Ti5B2As (space group I4/mcm) / r²SCAN / mean atoms-in-molecules (AIM) basin volume for Ti: 11.1 Å3 / mean atoms-in-molecules (AIM) basin volume for B: 14.0 Å3 / mean atoms-in-molecules (AIM) basin volume for As: 23.9 Å3
Sr3SiAs4 (space group Pnma, orthorhombic) / r2SCAN+SOC / magnitude of the valence-band spin splitting: 0.00 meV / valence-band spin-splitting coefficient α: 0.00 eV Å / conduction-band spin splitting Δ_c: 0.00 meV / conduction band spin splitting parameter α_c: 0.00 eV Å
CH6N8O5 (space group P21/m, monoclinic) / r2SCAN+rVV10 / first-neighbor distance r(H–O): 0.97 Å / first-neighbor distance r(H–N): 1.01 Å / NN N–N separation: 1.12 Å / first-neighbor distance r(O–N): 1.22 Å / first-neighbor distance r(C–N): 1.31 Å
HfCoRhAl (space group F-43m, cubic) / r²SCAN / interband contribution to ε_2 at 3 eV: 14 / interband contribution to ε_2 at 5 eV: 13
Rb3AcPu2O9 (space group P-3m1) / r²SCAN / magnitude of the spin contribution to the plutonium magnetic moment in the presence of SOC: 1.87 μ_B
C10H8MnN14 (space group P-1, triclinic) / r2SCAN+rVV10 shifted to the HSE06 gap / absorption threshold for vertical transitions at α = 1 μm⁻¹: 2.92 eV / computed onset energy in excess of the band gap E_g: 0.08 eV / absorption threshold for vertical transitions at α = 10 μm⁻¹: 4.58 eV / α_direct at λ = 589 nm: 0.00 per μm / ideal solar cell efficiency for a 0.5 μm thick absorber with direct absorption only: 3.6 %
Sr2Ir4Ge3Sb (space group P-4m2, tetragonal) / r²SCAN / Sb 5s electron count per atom (filled states): 1.6 / barycentre of the filled part of the Sb 5s band referenced to the Fermi energy: -10.48 eV / Sb 5p electron count per atom (filled states): 3.3 / barycentre of the filled part of the Sb 5p band referenced to the Fermi energy: -4.41 eV
Co3RuIr4 (space group P4/mmm, tetragonal) / r²SCAN / plasma frequency ω_p: 5.97 eV / rms electron group velocity at E_F: 4.18 ×10⁵ m/s / ρ·λ: 6.54 ×10⁻¹⁶ Ω m² / lowest free-carrier plasma energy: 4.20 eV / largest principal value of ω_p: 6.68 eV / ρ × λ (best axis): 5.16 ×10⁻¹⁶ Ω m²
TaNb4V (space group P-3m1, trigonal) / r²SCAN / product of resistivity and electron mean free path along the least favourable axis: 9.88 ×10⁻¹⁶ Ω m² / degree of transport spin polarisation: 7 %
C10H14Cl4CoN4 (space group C2/c, monoclinic) / r2SCAN+rVV10 / conduction-band effective mass at 20° from [10−1]: 11 mₑ / electron effective mass m_e* along the b direction: 48 mₑ
potassium sulfide (space group P63/mmc, hexagonal) / r2SCAN+rVV10 / 11 component of the elastic stiffness tensor in Voigt notation: 46.9 GPa / 12 component of the elastic stiffness tensor in Voigt notation: 33.8 GPa / 13 component of the elastic stiffness tensor in Voigt notation: 9.5 GPa / 33 component of the elastic stiffness tensor in Voigt notation: 31.0 GPa / 44 component of the elastic stiffness tensor in Voigt notation: 15.5 GPa
CsU2O6 (space group Imma, orthorhombic) / r2SCAN+U / 44 component of the elastic stiffness tensor in Voigt notation: 53.5 GPa / 55 component of the elastic stiffness tensor in Voigt notation: 45.9 GPa / 66 component of the elastic stiffness tensor in Voigt notation: 37.5 GPa
Sb2AsS4Cl (space group C2/m) / r2SCAN+rVV10 / volume per atom: 23.8 Å³/atom
Mg3Sn5 (space group P4/mmm) / r²SCAN / DOS at E_F with SOC: 0.45 per eV per atom
Th6As2P3S (space group C2/m) / r2SCAN+rVV10 / mean atoms-in-molecules (AIM) basin volume for Th: 23.1 Å3 / mean atoms-in-molecules (AIM) basin volume for As: 29.6 Å3 / mean atoms-in-molecules (AIM) basin volume for P: 27.1 Å3 / mean atoms-in-molecules (AIM) basin volume for S: 26.0 Å3
BiPdO3 (space group P21/m, monoclinic) / r2SCAN shifted to the HSE06 gap / refractive index n along [010] at λ = 589 nm: 3.94 / refractive index at 589 nm in a direction 4° from the a axis: 4.00 / n (λ = 589 nm, E nearly ⊥ ab): 4.19
MnNi2Ir (space group I-4m2, tetragonal) / r²SCAN / logarithmic volume derivative of the magnetic moment: 1.08 / bulk modulus (K): 213 GPa
Mg2Zr2NiPtZn2 (space group P-4m2) / r²SCAN / ΔH_f: -0.50 eV/atom
Ba2Sr2Ag3 (space group C2/m, monoclinic) / r²SCAN / main component V_zz of the EFG tensor at Ba: 5.61 ×10²¹ V/m² / EFG asymmetry parameter η at the Ba site: 0.61 / Ba quadrupolar coupling constant C_Q (absolute value): 32.0 MHz / highest pure quadrupole resonance frequency of barium: 17.0 MHz / main component V_zz of the EFG tensor at Sr: -5.67 ×10²¹ V/m² / EFG asymmetry parameter η at the Sr site: 0.92
Pd2Ag3Au (space group P-3m1, trigonal) / r²SCAN / product of resistivity and electron mean free path along the least favourable axis: 13.4 ×10⁻¹⁶ Ω m²
Ba2ZnIn3Al4 (space group P-4m2) / r²SCAN / volume-normalized absorption cross section of a small nanosphere in water (400–700 nm): 11 μm²/μm³ / volume-normalized absorption cross section of a small nanosphere in water (700–1350 nm): 5.2 μm²/μm³
CaYCuTeSe2 (space group Cmcm, orthorhombic) / r2SCAN+rVV10 / electron effective mass along [100]: 0.34 mₑ / conduction-band effective mass along c: 1.2 mₑ / electron effective mass m_e* along the b direction: 2.0 mₑ
MnCuAl (space group P4/nmm) / r²SCAN / volume-normalized absorption cross section of a small nanosphere in water (400–700 nm): 16 μm²/μm³ / volume-normalized absorption cross section of a small nanosphere in water (700–1350 nm): 5.9 μm²/μm³
TiTa2W3 (space group P4/mmm, tetragonal) / r²SCAN / 11 component of the elastic stiffness tensor in Voigt notation: 335 GPa / 12 component of the elastic stiffness tensor in Voigt notation: 182 GPa / 13 component of the elastic stiffness tensor in Voigt notation: 189 GPa / 33 component of the elastic stiffness tensor in Voigt notation: 326 GPa / 44 component of the elastic stiffness tensor in Voigt notation: 57.6 GPa / 66 component of the elastic stiffness tensor in Voigt notation: 61.5 GPa
Pu2TcPt3Si4 (space group P-4m2) / r²SCAN / PDOS(E_F) of plutonium 6d orbitals per eV per atom of Pu: 0.41 / PDOS(E_F) of plutonium 5f orbitals per eV per atom of Pu: 1.12 / PDOS(E_F) of technetium 4d orbitals per eV per atom of Tc: 0.56 / PDOS(E_F) of platinum 5d orbitals per eV per atom of Pt: 0.12 / PDOS(E_F) of silicon 3p orbitals per eV per atom of Si: 0.18
Pd4Au2Sn (space group P1, triclinic) / r²SCAN / plasma frequency ω_p: 4.34 eV / rms electron group velocity at E_F: 6.15 ×10⁵ m/s / ρ·λ: 17.1 ×10⁻¹⁶ Ω m² / lowest free-carrier plasma energy: 3.73 eV / largest principal value of ω_p: 5.14 eV / ρ × λ (best axis): 13.2 ×10⁻¹⁶ Ω m²
ZrCoAl (space group P-62m, hexagonal) / r²SCAN / ΔH_f: -0.51 eV/atom
La8Ag2Al (space group C2/m, monoclinic) / r²SCAN / main component V_zz of the EFG tensor at Ag: -6.92 ×10²¹ V/m² / EFG asymmetry parameter η at the Ag site: 0.79 / main component V_zz of the EFG tensor at Al: -1.43 ×10²¹ V/m² / EFG asymmetry parameter η at the Al site: 0.61 / Al quadrupolar coupling constant C_Q (absolute value): 5.08 MHz / highest pure quadrupole resonance frequency of aluminum: 1.43 MHz
Cu4O(SeO3)3 (space group P-1, triclinic) / r2SCAN+U / Cu 3d electron count per atom (filled states): 9.2 / occupied Cu 3d band center relative to the valence band maximum: -3.32 eV / Se 4p electron count per atom (filled states): 2.1 / occupied Se 4p band center relative to the valence band maximum: -5.11 eV / O 2p electron count per atom (filled states): 5.0 / occupied O 2p band center relative to the valence band maximum: -3.23 eV
half-Heusler HfPdSn (space group F-43m, cubic) / r²SCAN / valence-band separation E_v1 − E_v2: 0.00 eV
Rb3La2AcSe6 (space group C2/m) / r2SCAN+rVV10 / Rb 4p electron count per atom (filled states): 6.0 / occupied Rb 4p band center relative to the valence band maximum: -10.00 eV / La 5d electron count per atom (filled states): 1.7 / La 4f electron count per atom (filled states): 0.2 / occupied La 4f band center relative to the valence band maximum: -0.52 eV / Ac 6d electron count per atom (filled states): 1.8
ZrCuIn (space group P-62m, hexagonal) / r²SCAN / DOS(E_F): 0.37 per eV per atom